Calculated properties

| formula | symmetry | functional | remark | directional harmonic mean hole mass ⟨1/mh*⟩⁻¹ [m₀] |
|---|---|---|---|---|
| Rb2ZnSe2 | Ibam | LDA | doubtful | 1.343 |